Computed values

Compound; Space group; System; Functional; E(ε) − E(0) [meV/atom]; Mean in-plane stress σ∥ (positive = tensile) [GPa]
CdZnSSe; P3m1; +2.4% biaxial strain in the (0001) plane, other dimensions held; Stillinger-Weber (force field); 13.61; 3.682